compound	space group	functional	result
C<sub>2</sub>H<sub>10</sub>CdCl<sub>4</sub>N<sub>2</sub>	P2<sub>1</sub>/c	r2SCAN+rVV10	effective mass of electrons 0.61 m₀
Zr<sub>6</sub>FeCl<sub>14</sub>	Cmce	r2SCAN+rVV10	V/N 26 Å³ per atom